Calculated properties

[r²SCAN+rVV10] tetrairon nitride (100)/Pm (0001): interfacial work of separation = 3.08 J/m^2, shortest film–substrate distance = 2.74 angstrom, work function difference (Fe4N minus Pm) = 1.16 eV
[r²SCAN+rVV10 with HSE06 band edges] lead iodide (0001) [4H polytype]/germanium (111) junction: valence band offset Ev(PbI2) − Ev(Ge) = -2.14 eV, conduction band offset Ec(PbI2) − Ec(Ge) = -0.614 eV
[r²SCAN+rVV10] F-43m GaP(110) on R-3 CaSnO3(01-12): interfacial work of separation = 1.23 J/m^2, shortest film–substrate distance = 1.91 angstrom, potential step due to the interface dipole = 1.76 eV
[r²SCAN+rVV10 with HSE06 band edges] diiron boride (001) on a tetragonal hafnium oxide (001) substrate (remark: this method failed a lab check: a barrier's change between two metals on one substrate): Ec − EF at the interface = 1.84 eV, EF − Ev at the interface = 4.46 eV
[r²SCAN+rVV10] platinum (111)/MgAu (111), coincidence cell 2: interfacial work of separation = 2.91 J/m^2, shortest film–substrate distance = 2.51 angstrom, work function difference (Pt minus MgAu) = 2.28 eV
[r²SCAN+rVV10] titanium disilicide (021) (Cmcm)/Nb3Te (110): interfacial work of separation = 4.61 J/m^2, shortest film–substrate distance = 2.46 angstrom, work function difference (TiSi2 minus Nb3Te) = 1.19 eV
[r²SCAN+rVV10] gallium phosphide (110)/Ba2ZrO4 (001): interfacial work of separation = 0.534 J/m^2, shortest film–substrate distance = 1.82 angstrom, potential step due to the interface dipole = 1.95 eV
[r²SCAN+rVV10] tantalum carbide (100)/silicon (100): shortest film–substrate distance = 1.88 angstrom, potential step due to the interface dipole = -1.30 eV
[r²SCAN+rVV10] vertical ZrSeS/HfSeS heterostructure of monolayers: binding energy Eb = 13.5 meV Å⁻², van der Waals gap = 3.30 angstrom, interface dipole barrier = 0.0250 eV
[r²SCAN+rVV10 with HSE06 band edges] vertical indium monoselenide/hafnium triselenide heterostructure of monolayers (remark: this method failed a lab check: barrier for holes): valence band offset Ev(HfSe3) − Ev(InSe) = 0.786 eV
[r²SCAN+rVV10 with HSE06 band edges] zinc ferrite (100)/strontium sulfide (100) junction: valence band offset Ev(ZnFe2O4) − Ev(SrS) = -0.977 eV, conduction band offset Ec(ZnFe2O4) − Ec(SrS) = -1.51 eV
[r²SCAN+rVV10 with HSE06 band edges] aluminum (111) on a Ca2PI (0001) substrate (remark: this method failed a lab check: a barrier's change between two metals on one substrate): Ec − EF at the interface = 0.770 eV, EF − Ev at the interface = 1.55 eV
[r²SCAN+rVV10] BST50 (100) [perovskite (110)]/barium magnesium tungstate (110), coincidence cell 2: interfacial work of separation = 0.942 J/m^2, shortest film–substrate distance = 2.01 angstrom
[r²SCAN+rVV10 with HSE06 band edges] dicobalt silicide (100) on a Ca2ZnN2 (001) substrate (remark: this method failed a lab check: a barrier's change between two metals on one substrate): Ec − EF at the interface = 0.661 eV, EF − Ev at the interface = 0.938 eV
[r²SCAN+rVV10] strontium sulfide (100)/GST (0001): interfacial work of separation = 0.322 J/m^2, shortest film–substrate distance = 3.51 angstrom, potential step due to the interface dipole = -0.352 eV
[r²SCAN+rVV10 with HSE06 band edges] niobium diselenide (0001) on a CuPN2 (100) substrate (remark: this method failed a lab check: a barrier's change between two metals on one substrate): Ec − EF at the interface = 2.17 eV, EF − Ev at the interface = 1.12 eV
[r²SCAN+rVV10 with HSE06 band edges] dinickel silicide (001) on a cubic zirconia (110) substrate (remark: this method failed a lab check: a barrier's change between two metals on one substrate): Ec − EF at the interface = 1.13 eV, EF − Ev at the interface = 3.87 eV
[r²SCAN+rVV10 with HSE06 band edges] holmium monotelluride (100) on an antimony selenide (100) substrate (remark: this method failed a lab check: a barrier's change between two metals on one substrate; 4f levels left out): Ec − EF at the interface = 0.111 eV, EF − Ev at the interface = 1.23 eV
[r²SCAN+rVV10 with HSE06 band edges] Al3Sc(111) on AlF3(01−12) (rhombohedral trifluoride structure): Ec − EF at the interface = 2.33 eV
[r²SCAN+rVV10 with HSE06 band edges] Cmc21 Mg2PN3(100) on P42/mnm TiO2(101), fit 2: valence band offset Ev(Mg2PN3) − Ev(TiO2) = 0.827 eV, conduction band offset Ec(Mg2PN3) − Ec(TiO2) = 2.60 eV
[r²SCAN+rVV10 with HSE06 band edges] F-43m CuCl(110) on F-43m BP(110): valence band offset Ev(CuCl) − Ev(BP) = 0.149 eV, conduction band offset Ec(CuCl) − Ec(BP) = 0.563 eV
[r2SCAN] silver in contact with a-HfSiO4 (remark: a learned potential made the glass): work function of the separated electrode = 4.00 eV, rigid work of separation = 0.303 J/m^2
[r²SCAN+rVV10 with HSE06 band edges] vertical hafnium triselenide/In2Se3-tet heterostructure of monolayers (remark: this method failed a lab check: barrier for holes): valence band offset Ev(In2Se3-tet) − Ev(HfSe3) = 0.185 eV
[r²SCAN+rVV10] titanium disilicide (111) (Fddd)/indium (101): interfacial work of separation = 1.19 J/m^2, shortest film–substrate distance = 2.67 angstrom, work function difference (TiSi2 minus In) = 0.574 eV
[r2SCAN] Co3Cr in contact with a-HfO2 (remark: a learned potential made the glass; this method failed a lab check: effective work function on HfO₂): effective workfunction Φ_eff = 4.30 eV
[r²SCAN+rVV10 with HSE06 band edges] C2/c Bi2Se3O10(110) on Fm-3m BaS(100): valence band offset Ev(Bi2Se3O10) − Ev(BaS) = -1.93 eV, conduction band offset Ec(Bi2Se3O10) − Ec(BaS) = -0.306 eV
[r²SCAN+rVV10] zinc selenide (110)/bismuth telluride (0001): interfacial work of separation = 0.241 J/m^2, shortest film–substrate distance = 3.60 angstrom, potential step due to the interface dipole = 0.0986 eV
[r2SCAN] tetragonal InSrGe [#129]: net magnetic moment μ = 0.00 μ_B/atom
[r²SCAN+rVV10 with HSE06 band edges] ScAl3N4 (010) [wurtzite (11-20)]/tin dioxide (101) junction: valence band offset Ev(ScAl3N4) − Ev(SnO2) = 0.323 eV, conduction band offset Ec(ScAl3N4) − Ec(SnO2) = 2.51 eV
[r²SCAN+rVV10] P21/m TaS3(10-1) on Fd-3m Si(111): shortest film–substrate distance = 2.18 angstrom
[r²SCAN+rVV10 with HSE06 band edges] cubic gallium nitride (110)/lanthanum phosphide (100) junction, coincidence cell 2: valence band offset Ev(GaN) − Ev(LaP) = -1.48 eV, conduction band offset Ec(GaN) − Ec(LaP) = 1.45 eV
[r²SCAN+rVV10] I-42d SiO2(001) on C2/c BiVO4(010), fit 2: interfacial work of separation = 2.25 J/m^2, shortest film–substrate distance = 1.67 angstrom, potential step due to the interface dipole = 1.22 eV